Computed values

With r²SCAN+rVV10, we obtain for CO/fluorinated α-Al2O3(0001) (15.3 bridging F nm⁻²) (coverage 0.73 per nm², intact) a closest-contact distance between adsorbate C and surface F atoms not bonded to each other of 3.06 Å and a largest change in C-O bond length on adsorption of 0.000 Å.
With r²SCAN+rVV10, we obtain for CO on the Si(100)-(2×1):F surface, one F on every dimer atom (coverage 0.85 per nm², intact) (remark: at best metastable, as a reacted form is lower in r2SCAN+rVV10) a closest-contact distance between adsorbate C and surface F atoms not bonded to each other of 2.90 Å and a largest change in C-O bond length on adsorption of -0.003 Å.
Calculations on Ru(acac)3 adsorbed on β-Si3N4(0001) with 6.0 F and 6.0 NH per nm² (coverage 0.67 per nm², intact) with r²SCAN+rVV10 yield a closest-contact distance between adsorbate C and surface F atoms not bonded to each other of 2.77 Å and a largest change in Ru-O bond length on adsorption of 0.025 Å.
With r²SCAN+rVV10, we obtain for adsorbed CH4 on rutile SnO2(110) after fluorination to 4.7 terminal plus 4.7 bridging F per nm² (coverage 0.78 per nm², intact) a closest-contact distance between adsorbate C and surface F atoms not bonded to each other of 3.06 Å and a largest change in C-H bond length on adsorption of 0.003 Å.